First-principles data

According to DFT-LDA, a rutile TiO$_2$ supercell (8 formula units) with 1 Si substituting for Ti (coherent (101) epilayer on SnO$_2$ substrate, SG P1, ideal rutile crystal axes, single domain, 0 K, const. strain) (remark: the same calculation in r2SCAN+rVV10 missed its lab check; the cell is polar, so this may be a frozen ferroelectric's response; undoped rutile TiO2 comes out much too soft) has a secant permittivity along the film normal between ±1 MV/cm of 55.6, a change in out-of-plane polarization from 0 to 1 MV/cm, for the stiffer sign of the field of 4.81 μC/cm² and an out-of-plane energy storage density at 1 MV/cm (stiffer polarity) of 2.38 J/cm³.
According to DFT (PBEsol), anatase TiO2 with 3 Ga for Ti and 1 interstitial Ga in 12 formula units (lowest arrangement found, stress-free, space group P1, the ideal anatase cell's axes a ≤ b, single domain at 0 K and fixed strain) (remark: the same calculation in r2SCAN+rVV10 missed its lab check) has an a-axis relative permittivity between −1 and +1 MV/cm of 52.5, a change in a-axis polarization from 0 to 1 MV/cm for the field polarity with the smaller response of 4.36 μC/cm², an ESD at 1 MV/cm along a (stiffer bias polarity) of 2.07 J/cm³, an induced polarization along the a axis at 1 MV/cm for the softer field polarity of 4.77 μC/cm² and an energy-storage density W at E = 1 MV/cm (E ∥ a, softer sense) of 2.30 J/cm³.
According to DFT-LDA, the perovskite compound CaHfO$_3$ (monodomain Pnma crystal, T = 0 K, strain clamped at the stress-free state, pseudocubic axes with a ≤ b ≤ c) (remark: not checked against measurements) has an a-axis relative permittivity between −1 and +1 MV/cm of 38.3, a ΔP$_a$ at E = 1 MV/cm of 3.31 μC/cm² and an energy-storage density W at E = 1 MV/cm (E ∥ a) of 1.65 J/cm³.
At the r2SCAN+rVV10 with PBEsol's Born charges and ε∞ level, rutile-structured TiO$_2$ ((111) film biaxially strained by -1%, C2/m structure, indexed on the parent rutile cell with a ≤ b, single domain, clamped at constant strain, 0 K) (remark: this method missed its lab check; undoped rutile TiO2 comes out much too soft) shows a secant permittivity along the film normal between ±1 MV/cm of 247, an induced polarization along the film normal at E = 1 MV/cm of 21.76 μC/cm² and an out-of-plane energy storage density at 1 MV/cm of 8.97 J/cm³.
At the DFT-LDA level, perovskite-phase SrTiO$_3$ with Ba occupying 3 of the Sr sites in 4 formula units (lowest arrangement found, (111) film at 0% biaxial strain, space group Pm, pseudocubic axes a ≤ b ≤ c, single domain at 0 K and fixed strain) (remark: the same calculation in r2SCAN+rVV10 missed its lab check; for one orientation of the dopants; seems to include a switch that may be irreversible; the cell is polar, so this may be a frozen ferroelectric's response; omits the quantum motion that keeps real SrTiO3 non-polar) shows a secant permittivity along the film normal between ±1 MV/cm of 363, a change in out-of-plane polarization from 0 to 1 MV/cm, for the stiffer sign of the field of 21.66 μC/cm² and an out-of-plane energy storage density at 1 MV/cm (stiffer polarity) of 4.12 J/cm³.
At the DFT-LDA level, rutile-structured TiO$_2$ (P42/mnm film in (001) orientation, strained toward IrO$_2$ by 50% of the lattice mismatch, ideal rutile axes labeled so that a ≤ b, one domain, fixed lattice vectors, T = 0 K) (remark: the same calculation in r2SCAN+rVV10 missed its lab check; undoped rutile TiO2 comes out much too soft) shows a secant permittivity along the film normal between ±1 MV/cm of 223, an induced polarization along the film normal at E = 1 MV/cm of 19.65 μC/cm² and an out-of-plane energy storage density at 1 MV/cm of 9.31 J/cm³.
At the DFT-LDA level, the perovskite compound SrTiO$_3$ ((001) film clamped to the lattice of CaRuO3, space group I4cm, pseudocubic axes a ≤ b, single domain at 0 K and fixed strain) (remark: the same calculation in r2SCAN+rVV10 missed its lab check; seems to include a switch that may be irreversible; the cell is polar, so this may be a frozen ferroelectric's response; omits the quantum motion that keeps real SrTiO3 non-polar) shows a secant permittivity along the film normal between ±1 MV/cm of 276, a change in out-of-plane polarization from 0 to 1 MV/cm, for the stiffer sign of the field of 5.63 μC/cm² and an out-of-plane energy storage density at 1 MV/cm (stiffer polarity) of 2.60 J/cm³.
At the DFT-LDA level, perovskite-phase SrTiO$_3$ with Zr occupying 1 of the Ti sites in 4 formula units ((001) film biaxially strained by -2%, space group P4, axes a$_{pc}$ ≤ b$_{pc}$, single-domain state at 0 K, mechanically clamped) (remark: the same calculation in r2SCAN+rVV10 missed its lab check; for one orientation of the dopants; the cell is polar, so this may be a frozen ferroelectric's response; omits the quantum motion that keeps real SrTiO3 non-polar) shows a secant permittivity along the film normal between ±1 MV/cm of 42.0, a change in out-of-plane polarization from 0 to 1 MV/cm, for the stiffer sign of the field of 3.43 μC/cm² and an out-of-plane energy storage density at 1 MV/cm (stiffer polarity) of 1.68 J/cm³.
At the DFT-LDA level, perovskite SrTiO3 with 4 Ba for Sr in 8 formula units (one quasi-random cell, (001) film at 0% biaxial strain, space group Cc, pseudocubic axes a ≤ b, single domain at 0 K and fixed strain) (remark: the same calculation in r2SCAN+rVV10 missed its lab check; for one orientation of the dopants; seems to include a switch that may be irreversible; the cell is polar, so this may be a frozen ferroelectric's response; omits the quantum motion that keeps real SrTiO3 non-polar) shows a secant permittivity along the film normal between ±1 MV/cm of 256, a change in out-of-plane polarization from 0 to 1 MV/cm, for the stiffer sign of the field of 10.11 μC/cm² and an out-of-plane energy storage density at 1 MV/cm (stiffer polarity) of 4.13 J/cm³.
According to DFT-LDA, TiO$_2$:Al (rutile, 2 Al_Ti + 1 V_O in 8 f.u.) (lowest arrangement found, (101) film at 0% biaxial strain, space group Cm, the ideal rutile cell's axes, single domain at 0 K and fixed strain) (remark: the same calculation in r2SCAN+rVV10 missed its lab check; undoped rutile TiO2 comes out much too soft) has a secant permittivity along the film normal between ±1 MV/cm of 58.0, a change in out-of-plane polarization from 0 to 1 MV/cm, for the stiffer sign of the field of 4.96 μC/cm² and an out-of-plane energy storage density at 1 MV/cm (stiffer polarity) of 2.44 J/cm³.
According to r2SCAN+rVV10 with PBEsol's Born charges and ε∞, (In, Ta) co-doped anatase TiO$_2$ (1 In_Ti + 1 Ta_Ti in 8 f.u.) (stress-free P$\bar{4}$2m cell, most stable atomic arrangement found, axes from the ideal anatase lattice (a ≤ b), evaluated for a single domain at 0 K with strain clamped) (remark: this method missed its lab check; functionals disagree on whether it's polar; its symmetry isn't settled) has a large-signal ε$_r$ (E ∥ b, ±1 MV/cm) of 85.8, a b-axis polarisation at 1 MV/cm relative to zero field of 7.51 μC/cm² and an energy-storage density W at E = 1 MV/cm (E ∥ b) of 2.97 J/cm³.
At the DFT (PBEsol) level, rock-salt-structured MgO with Mg-site Be substitution (6 in 16 f.u.) (single stress-free SQS, space group P1, pseudocubic axes a ≤ b ≤ c, single-domain response at 0 K and constant strain) (remark: not checked against measurements; the rock-salt cell is probably only metastable; the rock-salt cell is far from its ideal form; r2SCAN+rVV10 misses the rise in permittivity seen in real (Be,Mg)O films) shows a large-signal ε$_r$ (E ∥ b, ±1 MV/cm) of 12.2, an induced polarization along b at 1 MV/cm (stiffer sense) of 0.99 μC/cm², a W$_{st}$ (1 MV/cm, E ∥ b, stiffer sense) of 0.50 J/cm³, a P$_{ind}$ along b at 1 MV/cm (softer field polarity) of 1.00 μC/cm² and an energy storage density at 1 MV/cm along b, in the softer direction of 0.50 J/cm³.
According to r2SCAN+rVV10 with PBEsol's Born charges and ε∞, (Ga, Ta) co-doped anatase TiO$_2$ (4 Ga_Ti + 4 Ta_Ti in 8 f.u.) (stress-free P2/c cell, most stable atomic arrangement found, axes from the ideal anatase lattice (a ≤ b), evaluated for a single domain at 0 K with strain clamped) (remark: this method missed its lab check) has a large-signal ε$_r$ (E ∥ b, ±1 MV/cm) of 14.4, a b-axis polarisation at 1 MV/cm relative to zero field of 1.19 μC/cm² and an energy-storage density W at E = 1 MV/cm (E ∥ b) of 0.59 J/cm³.
According to r2SCAN+rVV10 with PBEsol's Born charges and ε∞, anatase TiO$_2$:Si (2 Si_Ti per 8 f.u.) (stress-free C2/m structure, single quasirandom configuration, ideal anatase frame with a ≤ b, single-domain state at fixed strain and 0 K) (remark: this method missed its lab check) has a large-signal ε$_r$ (E ∥ b, ±1 MV/cm) of 32.9, a b-axis polarisation at 1 MV/cm relative to zero field of 2.83 μC/cm² and an energy-storage density W at E = 1 MV/cm (E ∥ b) of 1.41 J/cm³.
At the DFT (PBEsol) level, a rutile TiO$_2$/ZrO$_2$ (001) superlattice (7 and 1 cation planes in turn, stress-free, space group Pmna, the ideal rutile cell's axes a ≤ b, single domain at 0 K and fixed strain) (remark: the same calculation in r2SCAN+rVV10 missed its lab check; undoped rutile TiO2 comes out much too soft) shows a finite-field dielectric constant along the stacking direction between ±1 MV/cm of 253, an induced polarization perpendicular to the layers at E = 1 MV/cm of 22.35 μC/cm² and an out-of-plane ESD at 1 MV/cm of 9.82 J/cm³.
According to DFT-LDA, CaTiO$_3$ in the perovskite structure with 1 Ga and 1 F substituting for Ti and O, respectively, per 8 f.u. (minimum-energy configuration among those sampled, fully optimized, P1 symmetry, a ≤ b ≤ c in pseudocubic notation, monodomain, clamped-cell response at 0 K) (remark: the same calculation in r2SCAN+rVV10 missed its lab check; functionals disagree on how polar it is; the cell is polar, so this may be a frozen ferroelectric's response; r2SCAN+rVV10 overestimates undoped CaTiO3's permittivity) has a large-signal ε$_r$ (E ∥ b, ±1 MV/cm) of 99.8, an induced polarization along b at 1 MV/cm (stiffer sense) of 8.06 μC/cm², a W$_{st}$ (1 MV/cm, E ∥ b, stiffer sense) of 3.66 J/cm³, a P$_{ind}$ along b at 1 MV/cm (softer field polarity) of 9.44 μC/cm² and an energy storage density at 1 MV/cm along b, in the softer direction of 4.34 J/cm³.
According to DFT-LDA, aluminum- and fluorine-doped TiO$_2$ anatase (2 Al in place of titanium and 2 F in place of oxygen in 8 formula units) (lowest in energy of the arrangements tried, relaxed to σ$_{ij}$ = 0, P2221 space group, ideal anatase frame with a ≤ b, one domain, fixed-strain response at 0 K) (remark: the same calculation in r2SCAN+rVV10 missed its lab check) has a large-signal ε$_r$ (E ∥ b, ±1 MV/cm) of 34.8, a b-axis polarisation at 1 MV/cm relative to zero field of 2.99 μC/cm² and an energy-storage density W at E = 1 MV/cm (E ∥ b) of 1.50 J/cm³.
According to DFT-LDA, rock-salt-structured MgO with Mg-site Be substitution (4 in 16 f.u.) (one quasi-random cell, (001) film at 0% biaxial strain, space group P1, pseudocubic axes a ≤ b, single domain at 0 K and fixed strain) (remark: not checked against measurements; r2SCAN+rVV10 misses the rise in permittivity seen in real (Be,Mg)O films) has a secant permittivity along the film normal between ±1 MV/cm of 9.98, a change in out-of-plane polarization from 0 to 1 MV/cm, for the stiffer sign of the field of 0.79 μC/cm² and an out-of-plane energy storage density at 1 MV/cm (stiffer polarity) of 0.40 J/cm³.
According to DFT-LDA, perovskite SrTiO3 with 1 La for Sr and 1 Al for Ti in 4 formula units (lowest arrangement found, (001) film at -3% biaxial strain, space group P2, pseudocubic axes a ≤ b, single domain at 0 K and fixed strain) (remark: the same calculation in r2SCAN+rVV10 missed its lab check; for one orientation of the dopants; omits the quantum motion that keeps real SrTiO3 non-polar) has a secant permittivity along the film normal between ±1 MV/cm of 82.1, a change in out-of-plane polarization from 0 to 1 MV/cm, for the stiffer sign of the field of 7.09 μC/cm² and an out-of-plane energy storage density at 1 MV/cm (stiffer polarity) of 3.38 J/cm³.
According to DFT-LDA, a (100) superlattice of rutile TiO2 and HfO2 (1 and 1 cation planes in turn, stress-free, space group Cmm2, the ideal rutile cell's axes, single domain at 0 K and fixed strain) (remark: the same calculation in r2SCAN+rVV10 missed its lab check; the cell is polar, so this may be a frozen ferroelectric's response; undoped rutile TiO2 comes out much too soft) has a finite-field dielectric constant along the stacking direction between ±1 MV/cm of 37.6, an induced polarization perpendicular to the layers at E = 1 MV/cm of 3.24 μC/cm² and an out-of-plane ESD at 1 MV/cm of 1.62 J/cm³.
At the DFT (PBEsol) level, perovskite BaSnO3 ((110) film at -2% biaxial strain, space group Imma, pseudocubic axes a ≤ b, single domain at 0 K and fixed strain) (remark: not checked against measurements; functionals give different space groups) shows a secant permittivity along the film normal between ±1 MV/cm of 19.3, an induced polarization along the film normal at E = 1 MV/cm of 1.62 μC/cm² and an out-of-plane energy storage density at 1 MV/cm of 0.80 J/cm³.
According to r2SCAN+rVV10 with PBEsol's Born charges and ε∞, anatase TiO2 with 2 La for Ti and 1 O vacancy in 8 formula units (lowest arrangement found, stress-free, space group P1, the ideal anatase cell's axes a ≤ b, single domain at 0 K and fixed strain) (remark: this method missed its lab check; the anatase cell is probably only metastable; the anatase cell is partly reconstructed) has an a-axis relative permittivity between −1 and +1 MV/cm of 25.9, a change in a-axis polarization from 0 to 1 MV/cm for the field polarity with the smaller response of 2.18 μC/cm², an ESD at 1 MV/cm along a (stiffer bias polarity) of 1.09 J/cm³, an induced polarization along the a axis at 1 MV/cm for the softer field polarity of 2.22 μC/cm² and an energy-storage density W at E = 1 MV/cm (E ∥ a, softer sense) of 1.11 J/cm³.
At the DFT (PBEsol) level, rutile-structured TiO$_2$ with 1 erbium substituted for titanium and 1 interstitially incorporated hydrogen per 8 formula units (lowest in energy of the configurations sampled, zero-stress P1 structure, undistorted rutile axes a ≤ b, monodomain at 0 K with strain held fixed) (remark: the same calculation in r2SCAN+rVV10 missed its lab check; the cell is polar, so this may be a frozen ferroelectric's response; undoped rutile TiO2 comes out much too soft) shows an effective k value along c over ±1 MV/cm of 81.1, a P$_{ind}$ (1 MV/cm, c axis, stiffer polarity) of 6.84 μC/cm², a stored energy density U for a 1 MV/cm field in the less polarizable sense of the c axis of 3.37 J/cm³, a ΔP$_c$ at 1 MV/cm (E ∥ c, softer sense) of 7.34 μC/cm² and a W$_{st}$ at 1 MV/cm (field along the softer of ±c) of 3.70 J/cm³.
According to DFT (PBEsol), Ca$_3$Hf$_2$O$_7$ in the Ruddlesden-Popper structure ((001) film at +2% biaxial strain, space group Cmc21, the ideal Ruddlesden-Popper cell's axes a ≤ b, single domain at 0 K and fixed strain) (remark: not checked against measurements) has a secant permittivity along the film normal between ±1 MV/cm of 18.8, an induced polarization along the film normal at E = 1 MV/cm of 1.58 μC/cm² and an out-of-plane energy storage density at 1 MV/cm of 0.79 J/cm³.